DFT results

Task: estimate the HSEsol result for the (10-10) Co2Pd surface (P-62m) (film thickness 7.8 Å).
Answer: electron work function 4.44 eV

Task: estimate the HSE06 result for a (110) slab of manganese aluminum (MnAl) (Pm-3m) (film thickness 6.2 Å).
Answer: electron work function 4.46 eV

Task: estimate the LDA result for a freestanding sheet of Sc2Sb2Se3Te3 (Cm) (thickness of 3 layers) (remark: doubtful).
Answer: electron work function 4.25 eV

Task: estimate the r2SCAN result for the (110) RuRhAl2 surface (Fm-3m) (film thickness 6.3 Å).
Answer: electron work function 4.73 eV

Task: estimate the HSE06 result for the (10-10) NiWP2 surface (P63/mmc) (film thickness 11.5 Å).
Answer: electron work function 5.04 eV

Q: What does LDA give for the (010) CuGeSiP3 surface (Cm) (film thickness 5.6 Å)?
A: The electron work function is 5.39 eV.

Q: What does HSE06 give for the (110) surface of Zr4CN3 (P4/mmm) (9.2 Å film)?
A: The electron work function is 2.21 eV.

Q: What does HSEsol give for the (010) Ir6Zn5Ge surface (Cmmm) (film thickness 6.4 Å)?
A: The electron work function is 5.04 eV.

Task: estimate the PBEsol result for a (111) slab of cesium hexabromouranate(IV) (Cs2UBr6) (Fm-3m) (film thickness 12.7 Å) (remark: doubtful).
Answer: electron work function 3.92 eV

Task: estimate the HSE06 result for the (100) surface of Ta4In (C2/m) (20.3 Å film).
Answer: electron work function 4.28 eV

Q: What does PBEsol give for a (10-10) thin film of Sc3RhAl3Sn2 (about 12 Å thick, orientation given in the ordered crystal's axes, with lutetium in place of the outermost scandium)?
A: The electron work function is 3.54 eV.

Q: What does N12 give for the (11-20) surface of Sr2LaRh (R3m) (10.4 Å film)?
A: The electron work function is 2.26 eV.

Task: estimate the HISS result for the (101) Nb4Sn3 surface (I4/mmm) (film thickness 3.5 Å).
Answer: electron work function 3.68 eV

Q: What does LDA give for a (10-10) film of BaSr2Au6 (about 7 Å thick ({11-20} on the underlying hexagonal axes), with Cu for the outermost Au)?
A: The electron work function is 3.43 eV.

Task: estimate the HSE06 result for the (001) Ba2InTe4 surface (P21/m) (film thickness 9.3 Å) (remark: doubtful).
Answer: electron work function 3.24 eV

Task: estimate the LDA result for the (010) PtPdSi2 surface (Pmc21) (film thickness 18.0 Å).
Answer: electron work function 4.87 eV

Q: What does PBEsol give for the (11-20) CoNi surface (P-6m2) (film thickness 4.9 Å)?
A: The electron work function is 4.58 eV.

Q: What does HSE06 give for the (101) V5Pt4Ni surface (P4/mmm) (film thickness 5.3 Å)?
A: The electron work function is 4.49 eV.

Task: estimate the PBEsol result for the (110) Ce2Ru2Al surface (Cmce) (film thickness 10.1 Å).
Answer: electron work function 3.31 eV

Q: What does r2SCAN give for the (010) surface of Ti5V3C2N2 (Cm) (3.4 Å film) (remark: doubtful: the cells may be in different spin or electronic states, so their differences needn't come from the stated change)?
A: The electron work function is 3.59 eV.

Task: estimate the WC result for the (11-20) Co3Al4 surface (R3m) (film thickness 6.8 Å).
Answer: electron work function 4.03 eV

Q: What does r2SCAN+SOC give for the (100) CaRuIrSi2 surface (I-4m2) (film thickness 8.2 Å)?
A: The electron work function is 4.30 eV.

Q: What does optB88-vdW give for the (11-20) surface of YAuSi (P63mc) (10.6 Å film)?
A: The electron work function is 3.90 eV.

Task: estimate the PBEsol result for the (110) surface of Rh2ZnGe (Fm-3m) (8.4 Å film).
Answer: electron work function 4.97 eV

Q: What does HSE06 give for the (10-10) Co2NiSi3 surface (P-3m1) (film thickness 13.5 Å)?
A: The electron work function is 5.03 eV.

Q: What does PBEsol give for the (11-20) LaAuAsH surface (P3m1) (film thickness 10.8 Å) (remark: doubtful)?
A: The electron work function is 4.07 eV.

Q: What does r2SCAN give for the (110) CoPdZn2 surface (P4/mmm) (film thickness 8.2 Å)?
A: The electron work function is 4.39 eV.

Q: What does r2SCAN give for the (100) Cu5Ge surface (Cmmm) (film thickness 3.6 Å)?
A: The electron work function is 4.44 eV.

Q: What does r2SCAN+SOC give for the (11-20) Zr4ZnGaC2 surface (P-6m2) (film thickness 8.2 Å)?
A: The electron work function is 2.94 eV.

Q: What does HSE06 give for the (110) Ru2Rh2NiAl5 surface (P4mm) (film thickness 8.4 Å)?
A: The electron work function is 4.80 eV.

Q: What does r2SCAN give for the (11-20) BaRhPd2Ga4 surface (R-3m) (film thickness 10.6 Å)?
A: The electron work function is 3.77 eV.

Task: estimate the PBEsol result for the (010) Mo6Ag surface (Fmmm) (film thickness 4.4 Å).
Answer: electron work function 4.47 eV